Computed values

1. aluminum sulfide (AlS) [P6_3/mmc]: HSE06 calculated band gap 2.14 eV